Simulation summary

We ran PBEsol on oxygen-site fluorine (site 3 of 4) in Li2CrO4 (dilithium chromate) (space group R-3, no. 148) (substituted fraction x = 1/24) (remark: doubtful) and found that its theoretical max. energy gap near EF is 2.577 eV.